DFT results

crystal	system	functional	remark	E(+1/0) − E_V, with E_V of amorphous HfO2 [eV]
an O vacancy near the interface of amorphous HfO2 on amorphous Al2O3	5.5 Å into the amorphous HfO2 from interface 1	HSE	one site in one model; a metastable level; this method missed its lab check	4.15